According to DD-RSH-CAM, a strontium atom occupying a titanium lattice site (Sr_Ti) in tetragonal O3PbTi has a shortest Sr–O bond length, q = 0 of 2.33 Å, a displacement of Sr from the lattice site in charge state 0 of 0.22 Å, a shortest Sr–O bond length, q = -2 of 2.26 Å and a displacement of Sr from the lattice site in charge state -2 of 0.23 Å. At the r²SCAN level, a strontium atom occupying a hafnium lattice site (Sr_Hf) in HfO2 in #137 (remark: this charge state isn't settled) shows a shortest Sr–O bond length, q = 0 of 2.35 Å and a displacement of Sr from the lattice site in charge state 0 of 0.11 Å.